Task: estimate the PBEsol on HSE06 geometries result for a complex of Mg replacing Ga and C replacing O in β-Ga$_2$O$_3$ in No. 12 (charge +2, spin 1/2, on the O site with 3 Ga at a mean 1.91 Å and the Ga site with 6 O at a mean 2.00 Å, about C1 symmetry, nucleus: Ga with 4 O at 1.79 to 1.95 Å, 2.59 Å from the atom with the most spin).
Answer: e²qQ/h for ⁶⁹Ga 38.0 MHz and N↑ − N↓ in the atom's Voronoi cell 0.022 electrons

Q: What does r2SCAN on HSE06 geometries give for Hg on Ga's site in wurtzite GaN in P63mc (charge 0, spin 1/2, about Cs symmetry, nucleus: Ga with 4 N at 1.92 to 1.95 Å, 4.79 Å from the atom with the most spin, mean of 2 alike)?
A: The e²qQ/h for ⁶⁹Ga is -8.09 MHz and the N↑ − N↓ in the atom's Voronoi cell is 0.001 electrons.